PBEsol+SOC run on TiAl3-type NbGa₃, +1.6% strain along the [001] axis, no transverse cell relaxation finished: DOS near EF (about ±0.2 eV) = 0.169 states/eV per atom, Fermi velocity averaged over the Fermi surface = 3.376 10⁵ m/s
r2SCAN run on Hf₃TiO₈ (space group Immm, #71) (remark: without LO-TO splitting) finished: highest-frequency Γ mode without LO–TO splitting = 809 1/cm